Compound, System, Method, Remark, Parent-crystal ΔE vs. bulk monoclinic (P21/c) [meV per cation]
free-standing (011) slab of polar orthorhombic (Pca21) HfO₂ with 16 cation layers, "polar c axis, bare surfaces, positive and negative faces defined by the polarization before relaxation", LDA on r2SCAN+rVV10 geometries, not checked against measurements, 48.6
free-standing (001) slab of polar orthorhombic (Pca21) ZrO₂ with 6 cation layers, "polar axis c, each side gains 1 HCl for every 27 Å² cell, face names follow the film's polarization when cut", LDA on r2SCAN+rVV10 geometries, not checked against measurements, 40.1
unsupported 8-cation-layer Hf₀.₅Zr₀.₅O₂ (112) slab cleaved from the tetragonal P42/nmc phase, "cations ordered in alternating Hf and Zr planes, 5 H₂O added to each face of the 37 Å² surface cell, Miller indices for a 3.6 × 3.6 × 5.2 Å cell", LDA on r2SCAN+rVV10 geometries, not checked against measurements, 84.7